{"compound": "tetragonal Ti2WSi2", "space_group": "P4/mbm, tetragonal", "method": "revTPSS", "enthalpy of formation [eV per atom]": -0.8}
{"compound": "triclinic H2GaBr5", "space_group": "P1, triclinic", "method": "r²SCAN+D3(BJ)", "enthalpy of formation [eV per atom]": -0.8}
{"compound": "IrPdCuAl", "space_group": "F-43m", "method": "WC", "remark": "doubtful: it includes the strain energy of another functional's geometry", "enthalpy of formation [eV per atom]": -0.5}
{"compound": "CsRbLi3Br5", "space_group": "Cm", "method": "r2SCAN", "enthalpy of formation [eV per atom]": -1.9}
{"compound": "hexagonal TiAgAl2", "space_group": "P-6m2, hexagonal", "method": "BEEF-vdW", "enthalpy of formation [eV per atom]": -0.2}
{"compound": "orthorhombic CaIrAu", "space_group": "Imma, orthorhombic", "method": "PET-OMAD-S (machine-learned potential)", "enthalpy of formation [eV per atom]": -0.5}
{"compound": "monoclinic MgWSe4", "space_group": "P2/c, monoclinic", "method": "vdW-DF2", "enthalpy of formation [eV per atom]": -0.5}
{"compound": "Ti3TaCN3", "space_group": "P4/mmm", "method": "optB88-vdW", "remark": "doubtful: it includes the strain energy of another functional's geometry", "enthalpy of formation [eV per atom]": -1.6}
{"compound": "cubic Zn2Ge", "space_group": "Fm-3m, cubic", "method": "r2SCAN", "enthalpy of formation [eV per atom]": 0.1}
{"compound": "orthorhombic ordered Sr2Si0.5Ge0.5O4", "space_group": "F222, orthorhombic", "method": "SevenNet-0 (machine-learned potential)", "enthalpy of formation [eV per atom]": -2.8}
{"compound": "tetragonal ordered AlP0.25As0.25Sb0.5", "space_group": "P-4m2, tetragonal", "method": "rSCAN", "enthalpy of formation [eV per atom]": -0.4}
{"compound": "Ca2Hg2SiGe", "space_group": "P-6m2", "method": "LDA", "enthalpy of formation [eV per atom]": -0.5}
{"compound": "ScPt8", "space_group": "I4/mmm", "method": "PBEsol", "enthalpy of formation [eV per atom]": -0.5}
{"compound": "Sn4STe3", "space_group": "C2/m", "method": "MACE-MPA-0 (machine-learned potential)", "enthalpy of formation [eV per atom]": -0.3}
{"compound": "orthorhombic LaTiNO2", "space_group": "I2_12_12_1, orthorhombic", "method": "r2SCAN", "enthalpy of formation [eV per atom]": -3.0}
{"compound": "hexagonal YAuSi", "space_group": "P-62m, hexagonal", "method": "r2SCAN", "enthalpy of formation [eV per atom]": -0.9}
{"compound": "tetragonal CuPt2Zn", "space_group": "I-4m2, tetragonal", "method": "r2SCAN", "enthalpy of formation [eV per atom]": -0.3}
{"compound": "cubic Li3TaS4", "space_group": "P-43m, cubic", "method": "r2SCAN", "enthalpy of formation [eV per atom]": -1.4}
{"compound": "hexagonal TiAuAl", "space_group": "P6_3/mmc, hexagonal", "method": "TPSS", "enthalpy of formation [eV per atom]": -0.5}
{"compound": "trigonal Ru3Rh2Pt", "space_group": "P3m1, trigonal", "method": "mBEEF", "enthalpy of formation [eV per atom]": 0.0}
{"compound": "orthorhombic ordered Mg0.875Zn0.125O", "space_group": "Pmmm, orthorhombic", "method": "PBEsol+D3(BJ)", "remark": "doubtful: it includes the strain energy of another functional's geometry", "enthalpy of formation [eV per atom]": -2.9}
{"compound": "rhombohedral ordered Mg0.2Hg0.8Se0.4Te0.6", "space_group": "R3m, rhombohedral", "method": "PBEsol", "enthalpy of formation [eV per atom]": -0.3}
{"compound": "orthorhombic VCo", "space_group": "Cmmm, orthorhombic", "method": "SevenNet-l3i5 (machine-learned potential)", "remark": "doubtful: it relaxed to a cell whose proportions differ from the given one's by over 8%", "enthalpy of formation [eV per atom]": -0.2}
{"compound": "hexagonal KZnSb", "space_group": "P6_3/mmc, hexagonal", "method": "PBEsol", "enthalpy of formation [eV per atom]": -0.4}